Calculated properties

When SrCaPdCu in Amm2, orthorhombic is calculated with DFT (r2SCAN), the Bader volume averaged over Sr sites is 21.4 Å^3, the Bader volume averaged over Ca sites is 16.3 Å^3, the Bader volume averaged over Pd sites is 35.3 Å^3 and the Bader volume averaged over Cu sites is 29.4 Å^3.
When Ba₂Sn₃S₈ in C2/m, monoclinic is calculated with r²SCAN+rVV10, the Bader volume averaged over Ba sites is 28.8 Å^3, the Bader volume averaged over Sn sites is 14.8 Å^3 and the Bader volume averaged over S sites is 31.7 Å^3.
When Ba2ZrS4 in I4/mmm is calculated with r²SCAN+rVV10, the Bader volume averaged over Ba sites is 27.8 Å^3, the Bader volume averaged over Zr sites is 11.8 Å^3 and the Bader volume averaged over S sites is 31.6 Å^3.
When Zr₅SbP₂ in I4/mcm, tetragonal is calculated with DFT (r2SCAN), the Bader volume averaged over Zr sites is 16.7 Å^3, the Bader volume averaged over Sb sites is 30.6 Å^3 and the Bader volume averaged over P sites is 21.0 Å^3.
When TlCdPuTe3 in Cmcm is calculated with r²SCAN+rVV10, the Bader volume averaged over Tl sites is 31.8 Å^3, the Bader volume averaged over Cd sites is 21.6 Å^3, the Bader volume averaged over Pu sites is 23.1 Å^3 and the Bader volume averaged over Te sites is 41.5 Å^3.
We ran DFT (r2SCAN) on SrCa2Pd7Pt2 in R-3m and found that its Bader volume averaged over Sr sites is 17.3 Å^3, its Bader volume averaged over Ca sites is 13.6 Å^3, its Bader volume averaged over Pd sites is 19.9 Å^3 and its Bader volume averaged over Pt sites is 20.1 Å^3.
We ran DFT (r2SCAN) on Mn2Pd7Au2 in Imm2 and found that its Bader volume averaged over Mn sites is 10.6 Å^3, its Bader volume averaged over Pd sites is 16.6 Å^3 and its Bader volume averaged over Au sites is 18.4 Å^3.
When CaAu6Al in P4/mmm is calculated with DFT (r2SCAN), the Bader volume averaged over Ca sites is 14.0 Å^3, the Bader volume averaged over Au sites is 23.6 Å^3 and the Bader volume averaged over Al sites is 5.7 Å^3.
When Zr6ZnO in P-1 is calculated with DFT (r2SCAN), the Bader volume averaged over Zr sites is 20.5 Å^3, the Bader volume averaged over Zn sites is 23.2 Å^3 and the Bader volume averaged over O sites is 10.6 Å^3.
When Mg₁₇IrAl₁₁ in Cm, monoclinic is calculated with DFT (r2SCAN), the Bader volume averaged over Mg sites is 7.8 Å^3, the Bader volume averaged over Ir sites is 51.6 Å^3 and the Bader volume averaged over Al sites is 33.9 Å^3.
When Hf₃Ni₁₂Zn in P4/mmm, tetragonal is calculated with DFT (r2SCAN), the Bader volume averaged over Hf sites is 11.9 Å^3, the Bader volume averaged over Ni sites is 12.4 Å^3 and the Bader volume averaged over Zn sites is 10.6 Å^3.
When Hg2ReF6 in Cmmm is calculated with r²SCAN+rVV10, the Bader volume averaged over Hg sites is 25.4 Å^3, the Bader volume averaged over Re sites is 10.0 Å^3 and the Bader volume averaged over F sites is 14.0 Å^3.
We ran r²SCAN+U+rVV10 on K₃Tl₃CrBr₈ in C2/m, monoclinic and found that its Bader volume averaged over K sites is 21.8 Å^3, its Bader volume averaged over Tl sites is 33.3 Å^3, its Bader volume averaged over Cr sites is 13.3 Å^3 and its Bader volume averaged over Br sites is 40.3 Å^3.
We ran DFT (r2SCAN) on CsPaUO6 in Imma and found that its Bader volume averaged over Cs sites is 42.3 Å^3, its Bader volume averaged over Pa sites is 15.9 Å^3, its Bader volume averaged over U sites is 14.3 Å^3 and its Bader volume averaged over O sites is 17.5 Å^3.
We ran DFT (r2SCAN) on Mn₃IrSi in P2₁3, cubic and found that its Bader volume averaged over Mn sites is 12.0 Å^3, its Bader volume averaged over Ir sites is 21.3 Å^3 and its Bader volume averaged over Si sites is 12.0 Å^3.
We ran DFT (r2SCAN) on SrSc₂Pd₃ in P4/mmm, tetragonal and found that its Bader volume averaged over Sr sites is 19.1 Å^3, its Bader volume averaged over Sc sites is 10.9 Å^3 and its Bader volume averaged over Pd sites is 26.7 Å^3.
We ran DFT (r2SCAN) on FeCoNiIr in Pmmm, orthorhombic and found that its Bader volume averaged over Fe sites is 9.9 Å^3, its Bader volume averaged over Co sites is 10.4 Å^3, its Bader volume averaged over Ni sites is 10.8 Å^3 and its Bader volume averaged over Ir sites is 17.2 Å^3.
We ran DFT (r2SCAN) on Zr₂RhGe₂ in C2/m, monoclinic and found that its Bader volume averaged over Zr sites is 15.3 Å^3, its Bader volume averaged over Rh sites is 19.3 Å^3 and its Bader volume averaged over Ge sites is 19.4 Å^3.
We ran r²SCAN+U on RaMn2O3 in Immm and found that its Bader volume averaged over Ra sites is 25.4 Å^3, its Bader volume averaged over Mn sites is 10.7 Å^3 and its Bader volume averaged over O sites is 14.0 Å^3.
When Rb₃AgGe₄ in Pmmn, orthorhombic is calculated with DFT (r2SCAN), the Bader volume averaged over Rb sites is 31.9 Å^3, the Bader volume averaged over Ag sites is 27.5 Å^3 and the Bader volume averaged over Ge sites is 36.2 Å^3.
When Sr₂NiCuSn₄ in Amm2, orthorhombic is calculated with DFT (r2SCAN), the Bader volume averaged over Sr sites is 20.0 Å^3, the Bader volume averaged over Ni sites is 18.1 Å^3, the Bader volume averaged over Cu sites is 18.8 Å^3 and the Bader volume averaged over Sn sites is 30.5 Å^3.
When Nb2Ni4Zn3 in P-3m1 is calculated with DFT (r2SCAN), the Bader volume averaged over Nb sites is 13.6 Å^3, the Bader volume averaged over Ni sites is 13.1 Å^3 and the Bader volume averaged over Zn sites is 12.5 Å^3.
We ran r²SCAN+rVV10 on C22H12S4 in C2/c and found that its Bader volume averaged over C sites is 11.0 Å^3, its Bader volume averaged over H sites is 6.9 Å^3 and its Bader volume averaged over S sites is 23.9 Å^3.
We ran DFT (r2SCAN) on Pd2SnBi in Pbcm and found that its Bader volume averaged over Pd sites is 19.7 Å^3, its Bader volume averaged over Sn sites is 20.8 Å^3 and its Bader volume averaged over Bi sites is 25.2 Å^3.